Calculated properties

LDA gives a (1 0 0) slab of Co4Ru3 (space group C2/m) (8.2 Å thick film) a surface energy per unit area of 3.27 J/m2.
EAM (force field) gives a (11-20) slab of TaTi2W3 (space group P3m1) (6.7 Å thick film) a surface energy per unit area of 1.98 J/m2.
WC predicts that a (0 1 0) slab of ordered Sn0.5Si0.5O2 (space group P2_12_12) (7.4 Å thick film) (remark: doubtful: it includes the strain energy of another functional's geometry) has a surface energy per unit area of 1.39 J/m2.
PBEsol gives a (1 0 0) slab of GaMgN (space group P4/nmm) (4.8 Å thick film) a surface energy per unit area of 1.58 J/m2.
PET-OMat-S (machine-learned potential) predicts that a (1 1 0) slab of Cd2Ni3Sn2 (space group C2/m) (11.6 Å thick film) has a surface energy per unit area of 1.00 J/m2.
LDA predicts that a (0 1 0) slab of Si4TiV (space group P2_1/m) (7.1 Å thick film) (remark: doubtful: it includes the strain energy of another functional's geometry) has a surface energy per unit area of 1.91 J/m2.
PBE+D3(BJ) predicts that the (11-20) surface of alpha-LiAlO2 (space group R-3m) (11.2 Å film) (remark: doubtful: it includes the strain energy of another functional's geometry) has a surface energy per unit area of 2.78 J/m2.
PBE gives the (11-20) surface of GaAlSb2 (space group R3m) (8.8 Å film) a surface energy per unit area of 0.49 J/m2.